First-principles data

Y3Si(010) surface in Pnma, top layer Y, then YSi
functional: DFT-r2SCAN
work function: 2.9 eV

WYN3 in C2/c, point defect Y_i, defect formation energy minimized over growth conditions
functional: r2SCAN with HSE06 band edges
remark: further charges may be stable
formation energy with Fermi level at valence band top (charge +3): -4.25 eV
formation energy with Fermi level at valence band top (charge +2): -1.96 eV
formation energy with Fermi level at valence band top (charge +1): 0.39 eV

InZn2Ca(101) surface in Pmma, top layer half a layer of Zn, then Ca
functional: DFT-r2SCAN
tensile surface stress averaged over directions: 0.9 N/m

Sc3RuC4 in Immm, neutral Sc vacancy, site 2a at 0 0 0, Sc-rich
functional: DFT-r2SCAN
formation energy: 4.2 eV

Nb3Sc11O24 in P1, point defect V_O, 1a site at (0.47, 0.15, 0.01)
functional: r2SCAN with HSE06 band edges
remark: further charges may be stable
transition level above valence band (+2/+1): 3.83 eV
transition level below conduction band (+2/+1): 0.97 eV

cubic Sc2O3 in Ia-3, Si on Sc's site next to Zr on Sc's site
functional: DFT-HSE06
net spin moment (charge +2): 0 μB
net spin moment (charge +1): 1 μB
net spin moment (charge 0): 0 μB
net spin moment (charge -1): 1 μB
net spin moment (charge -2): 0 μB

pyrophyllite dehydroxylate (Al2Si4O11), point defect Ti_Al
functional: r2SCAN+rVV10 with HSE06 band edges
unpaired electrons (charge +1): 0.00
unpaired electrons (charge 0): 1

monoclinic barium magnesium disilicate, point defect K_Ba, defect formation energy minimized over growth conditions
functional: r2SCAN with HSE06 band edges
remark: further charges may be stable
formation energy with Fermi level in mid gap: -0.24 eV

Sn(S1−xOx)2 (x = 0.064) in P-3m1, random solid solution
functional: r2SCAN+rVV10
formation energy: -0.6 eV/atom

CoFe7(112) surface in C2/m, top layer CoFe7, then CoFe7
functional: DFT-r2SCAN
moment within spheres of topmost atoms (Fe): 2.97 μB
moment within spheres of topmost atoms (Co): 1.94 μB

In4Se3 (tetraindium triselenide) in Pnnm, point defect H_i
functional: r2SCAN+rVV10 with HSE06 band edges
transition level above valence band (+1/0): 0.59 eV
transition level below conduction band (+1/0): 0.00 eV

FeO (iron(II) oxide) in C2/c, (10-1) slab, top layer FeO, then FeO, from the bulk band edges
functional: DFT-HSE06
ionization potential: 4.2 eV

C40 tantalum disilicide(10-11) surface, top layer half a layer of Si, then Si
functional: DFT-r2SCAN
outer atoms move out from slab middle (Si): -0.17 Å

Ta3BiO9(001) surface in P2_1/m, top layer 2 O, then Bi, from the bulk band edges
functional: DFT-r2SCAN
ionization potential: 6.9 eV

GaCuLa2Se5 in Cmc2_1, point defect Si_Ga
functional: DFT-HSE06
transition level above valence band (+1/0): 1.39 eV
transition level below conduction band (+1/0): 0.01 eV

zircon-type ZrSiO4, V_O–Al_Si
functional: PBE0
transition level above valence band (+2/+1): 0.97 eV
transition level above valence band (+1/0): 4.32 eV
transition level above valence band (0/-1): 4.44 eV
transition level above valence band (-1/-2): 6.66 eV